First-principles data

Q: What does PBEsol against the same structure give for B2 LiAg (compare: structure)?
A: The PBEsol total energy minus that of the lower structure in the attempt's report is 8 meV/atom.

Q: What does PBEsol against the same structure give for Mg₃In (space group Fm3̄m) (compare: structure)?
A: The PBEsol total energy minus that of the lower structure in the attempt's report is 47 meV/atom.